{"compound": "Si2ON2", "space_group": "Cmc2_1, orthorhombic", "system": "Ta_{Si} defect", "method": "DD-RSH-CAM", "remark": "spin-orbit coupling matters here, and is left out; less sure for a partly filled d or f shell; a charge may not be stable; the host's gap may be too wide; this method missed its lab check", "(0/-1) level relative to the valence band maximum [eV]": 6.25, "(0/-1) level's depth below the conduction band minimum [eV]": 1.86, "(-1/-2) level relative to the valence band maximum [eV]": 6.45, "(-1/-2) level's depth below the conduction band minimum [eV]": 1.66}
{"compound": "wurtzite CdSe", "space_group": "P6_3mc, hexagonal", "system": "As_{Se} defect", "method": "G0W0@r2SCAN + r2SCAN+rVV10 relaxation energies", "remark": "spin-orbit coupling matters here, and is left out; not converged with the cell's size; not checked against measurements", "(0/-1) level relative to the valence band maximum [eV]": 0.72, "observed": "CdSe (P63mc): defect level above the valence band 750 meV, or 0.75 eV (for As, acceptor)"}
{"compound": "F adatom on free-standing monolayer SnO", "method": "dielectric-dependent range-separated hybrid r2SCAN", "remark": "the defect holds the carrier little better than the perfect sheet does; such values missed their lab check", "(-1/-2) level relative to the valence band maximum [eV]": 5.15, "(-1/-2) level's depth below the conduction band minimum [eV]": 0.47, "ε(-1/-2) vs. vacuum [eV]": -1.90}
{"compound": "alpha-quartz SiO2", "space_group": "P3_221, trigonal", "system": "Cd_{Si} defect, spin state with total moment 4 μB for defect charge +2 and 3 μB for defect charge +1, metastable form of the defect at charge +1", "method": "r2SCAN", "remark": "the same atoms are lower as another defect; the spin is unsure; one charge would lose its carrier to a band; this method missed its lab check", "(+2/+1) level relative to the valence band maximum [eV]": -0.64, "(+2/+1) level's depth below the conduction band minimum [eV]": 7.24}
{"compound": "MgO", "system": "Re_{Mg} defect", "method": "DD-RSH-CAM", "remark": "spin-orbit coupling matters here, and is left out; less sure for a partly filled d or f shell; the host's gap may be too wide", "(+3/+2) level relative to the valence band maximum [eV]": 2.06, "(+3/+2) level's depth below the conduction band minimum [eV]": 6.46, "(+2/+1) level relative to the valence band maximum [eV]": 5.02, "(+2/+1) level's depth below the conduction band minimum [eV]": 3.51, "(+1/0) level relative to the valence band maximum [eV]": 6.04, "(+1/0) level's depth below the conduction band minimum [eV]": 2.49}
{"compound": "B-Ta2O5", "system": "H_{O} defect, 8f position, CN = 2 (Ta), average neighbour distance 1.92 Å", "method": "DD-RSH-CAM", "remark": "this method missed its lab check", "(+1/0) level relative to the valence band maximum [eV]": 5.00, "(+1/0) level's depth below the conduction band minimum [eV]": 0.65}
{"compound": "bixbyite In2O3", "space_group": "Ia-3, cubic", "system": "Cr_{In} defect, In site with O coordination number 6 and average bond distance 2.19 Å, supercell moment 1 μB for charge +2, 2 μB for charge +1", "method": "DD-r2SCAN", "(+2/+1) level relative to the valence band maximum [eV]": 0.78, "(+2/+1) level's depth below the conduction band minimum [eV]": 2.74}
{"compound": "ordered Ge0.25Si0.75", "space_group": "P-4m2, tetragonal", "system": "Co_{Si} defect, chemically ordered alloy, 1c position with a first shell of 4 Si at a mean radius of 2.36 Å", "method": "HSE06", "remark": "less sure for a partly filled d or f shell; this method missed its lab check", "(0/-1) level relative to the valence band maximum [eV]": 0.47, "(0/-1) level's depth below the conduction band minimum [eV]": 0.45}
{"compound": "Ge", "system": "P_{i} defect", "method": "DD-RSH-CAM", "remark": "an unsure finite-size correction; a lower state may be missing; spin-orbit coupling matters here, and is left out; a charge may not be stable; this method missed its lab check", "(+1/0) level relative to the valence band maximum [eV]": 0.37, "(+1/0) level's depth below the conduction band minimum [eV]": 0.34, "(0/-1) level relative to the valence band maximum [eV]": 0.48, "(0/-1) level's depth below the conduction band minimum [eV]": 0.23}
{"compound": "beta-Si3N4", "system": "Ta_{Si} defect, ground-state configuration in each charge state", "method": "r2SCAN", "remark": "the spin is unsure; not checked against measurements", "(0/-1) level relative to the valence band maximum [eV]": 3.68, "pressure coefficient of ε(0/-1) − EV [meV/GPa]": 8, "pressure coefficient of EC − ε(0/-1) [meV/GPa]": 7}
{"compound": "Cl on Te's site in free-standing monolayer 2H-WTe2", "method": "r2SCAN+rVV10", "remark": "depends on the cell's size; a carrier spreads over the cell; such values missed their lab check", "(+1/0) level relative to the valence band maximum [eV]": 0.82, "(+1/0) level's depth below the conduction band minimum [eV]": 0.35, "ε(+1/0) vs. vacuum [eV]": -4.05, "(0/-1) level relative to the valence band maximum [eV]": 1.06, "(0/-1) level's depth below the conduction band minimum [eV]": 0.12, "ε(0/-1) vs. vacuum [eV]": -3.82}
{"compound": "2H-MoS2", "space_group": "P6_3/mmc, hexagonal", "system": "Gd_{Mo} defect", "method": "HSE06", "remark": "not converged with the cell's size; not checked against measurements; 4f levels left out", "(-1/-2) level relative to the valence band maximum [eV]": 0.86, "(-1/-2) level's depth below the conduction band minimum [eV]": 0.59}
{"compound": "rutile SnO2", "space_group": "P42/mnm", "system": "interstitial W", "method": "G0W0@r2SCAN + r2SCAN relaxation energies", "remark": "a lower state may be missing; spin-orbit coupling matters here, and is left out; less sure for a partly filled d or f shell; an unsure finite-size correction; the host's gap may be too narrow; not converged with the cell's size; not checked against measurements", "(+4/+3) level relative to the valence band maximum [eV]": 2.06}
{"compound": "substitutional Al on the Te site in freestanding 2H-MoTe2 monolayer", "method": "HSE06", "remark": "such values missed their lab check", "(+1/0) level relative to the valence band maximum [eV]": -0.06, "(+1/0) level's depth below the conduction band minimum [eV]": 1.63, "ε(+1/0) vs. vacuum [eV]": -5.28, "(0/-1) level relative to the valence band maximum [eV]": 0.65, "(0/-1) level's depth below the conduction band minimum [eV]": 0.92, "ε(0/-1) vs. vacuum [eV]": -4.56}
{"compound": "nitrogen-for-sulfur substitution paired with a neighbouring sulfur vacancy within the same sulfur sublayer of free-standing 1L 2H-WS2", "method": "r2SCAN+rVV10", "remark": "such values missed their lab check", "(+1/0) level relative to the valence band maximum [eV]": -0.13, "(+1/0) level's depth below the conduction band minimum [eV]": 2.10, "ε(+1/0) vs. vacuum [eV]": -6.08, "(0/-1) level relative to the valence band maximum [eV]": 0.80, "(0/-1) level's depth below the conduction band minimum [eV]": 1.17, "ε(0/-1) vs. vacuum [eV]": -5.15}
{"compound": "Ta on Mo's site in free-standing monolayer MoSSe (Janus 2H)", "method": "r2SCAN+rVV10", "remark": "such values missed their lab check", "(+1/0) level relative to the valence band maximum [eV]": -0.24, "(+1/0) level's depth below the conduction band minimum [eV]": 1.91, "ε(+1/0) vs. vacuum [eV]": -6.12, "(0/-1) level relative to the valence band maximum [eV]": 0.52, "(0/-1) level's depth below the conduction band minimum [eV]": 1.14, "ε(0/-1) vs. vacuum [eV]": -5.36}
{"compound": "an adatom of Ag on free-standing monolayer 1T-SnS2", "method": "HSE06", "remark": "depends on the cell's size; such values missed their lab check", "(+1/0) level relative to the valence band maximum [eV]": 2.00, "(+1/0) level's depth below the conduction band minimum [eV]": 0.53, "ε(+1/0) vs. vacuum [eV]": -5.44}
{"compound": "coplanar Se vacancy pair on neighbouring sites in free-standing 1T-SnSe2 monolayer", "method": "dielectric-dependent range-separated hybrid r2SCAN", "remark": "such values missed their lab check", "(0/-1) level relative to the valence band maximum [eV]": 2.20, "(0/-1) level's depth below the conduction band minimum [eV]": 0.16, "ε(0/-1) vs. vacuum [eV]": -4.85, "(-1/-2) level relative to the valence band maximum [eV]": 2.54, "(-1/-2) level's depth below the conduction band minimum [eV]": -0.18, "ε(-1/-2) vs. vacuum [eV]": -4.50}
{"compound": "cubic BAs", "space_group": "F-43m, cubic", "system": "Cr_{B} defect", "method": "r2SCAN with HSE06 band edges", "remark": "less sure for a partly filled d or f shell; this method missed its lab check", "(+1/0) level relative to the valence band maximum [eV]": 0.64, "(+1/0) level's depth below the conduction band minimum [eV]": 1.19}
{"compound": "ferroelectric orthorhombic HfO2", "system": "W_{Hf} defect, ground-state configuration in each charge state", "method": "HSE06", "remark": "not checked against measurements", "(+1/0) level relative to the valence band maximum [eV]": 3.43, "pressure coefficient of ε(+1/0) − EV [meV/GPa]": 12, "pressure coefficient of EC − ε(+1/0) [meV/GPa]": -3}
{"compound": "an extra Ir atom in amorphous Al2O3", "system": "mean over cells' lowest sites", "method": "DD-PBE0 on r2SCAN geometries", "remark": "not checked against measurements; a learned potential made the glass", "(+3/+2) level relative to the valence band maximum [eV]": 2.81, "(+2/+1) level relative to the valence band maximum [eV]": 3.50, "(+1/-1) level relative to the valence band maximum [eV]": 4.66}
{"compound": "an adatom of Se on free-standing monolayer 1T-PtSe2", "method": "dielectric-dependent range-separated hybrid r2SCAN", "remark": "depends on the cell's size; such values missed their lab check", "(+1/0) level relative to the valence band maximum [eV]": 0.13, "(+1/0) level's depth below the conduction band minimum [eV]": 2.34, "ε(+1/0) vs. vacuum [eV]": -6.31}
{"compound": "substrate-free 1L h-BN with one adsorbed F atom", "method": "r2SCAN+rVV10 + spin-orbit coupling", "remark": "such values missed their lab check", "(0/-1) level relative to the valence band maximum [eV]": 1.09, "ε(0/-1) vs. vacuum [eV]": -4.95}
{"compound": "m-ZrO2", "system": "Os_{Zr} defect, spin magnetic moments of 3 and 2 μB in charge states +1 and 0, respectively", "method": "HSE06", "(+1/0) level relative to the valence band maximum [eV]": 2.77, "(+1/0) level's depth below the conduction band minimum [eV]": 2.52}
{"compound": "zinc-blende InAs", "space_group": "F-43m", "system": "interstitial Cl", "method": "r2SCAN+rVV10 with HSE06 band edges + a hydrogenic model with r2SCAN's band mass", "remark": "a lower state may be missing; spin-orbit coupling matters here, and is left out; this method missed its lab check", "(+1/0) level relative to the valence band maximum [eV]": 0.42, "(+1/0) level's depth below the conduction band minimum [eV]": 0.00}
{"compound": "α-Al2O3", "space_group": "R-3c", "system": "interstitial C", "method": "HSE06", "remark": "a lower state may be missing; the host's gap may be too narrow; this method missed its lab check", "(-1/-2) level relative to the valence band maximum [eV]": 5.43, "(-1/-2) level's depth below the conduction band minimum [eV]": 2.68}
{"compound": "ordered Sc0.125Al0.875N", "space_group": "Cm, monoclinic", "system": "Mo_{Al} defect, ordered-alloy cell, site 2a, N coordination number 4, mean interatomic distance to these N atoms 1.91 Å", "method": "HSE06", "remark": "less sure for a partly filled d or f shell; the host's gap may be too narrow", "(0/-1) level relative to the valence band maximum [eV]": 4.00, "(0/-1) level's depth below the conduction band minimum [eV]": 1.38}
{"compound": "HfZrO4", "space_group": "Pc", "system": "vacancy of Zr, net spin 1 μB at charge -3 and 0 μB at charge -4, in a metastable form at charge -4", "method": "HISS", "remark": "one charge is never the lowest (negative U); this method missed its lab check", "(-3/-4) level relative to the valence band maximum [eV]": 2.45, "(-3/-4) level's depth below the conduction band minimum [eV]": 4.05}
{"compound": "β-SiC", "system": "B_{C}-H_{i}, ground-state configuration in each charge state", "method": "HSE06", "remark": "not checked against measurements", "(+1/0) level relative to the valence band maximum [eV]": 0.02, "pressure coefficient of ε(+1/0) − EV [meV/GPa]": 1, "pressure coefficient of EC − ε(+1/0) [meV/GPa]": -4}
{"compound": "F on P's site in free-standing monolayer phosphorene", "method": "HSE06", "remark": "such values missed their lab check", "(0/-1) level relative to the valence band maximum [eV]": 1.73, "(0/-1) level's depth below the conduction band minimum [eV]": -0.13, "ε(0/-1) vs. vacuum [eV]": -3.73}
{"compound": "GaN", "system": "Li_{Ga}-V_{N}, spin state with total moment 1 μB for defect charge 0 and 0 μB for defect charge -1, metastable form of the defect at charge -1", "method": "r2SCAN", "remark": "one charge is never the lowest (negative U); this method missed its lab check", "(0/-1) level relative to the valence band maximum [eV]": 0.68, "(0/-1) level's depth below the conduction band minimum [eV]": 1.69}
{"compound": "N on an outer site of S in free-standing monolayer TiS3", "method": "HSE06", "remark": "the carrier is lower when delocalised; such values missed their lab check", "(+1/0) level relative to the valence band maximum [eV]": -0.27, "(+1/0) level's depth below the conduction band minimum [eV]": 1.36, "ε(+1/0) vs. vacuum [eV]": -6.03}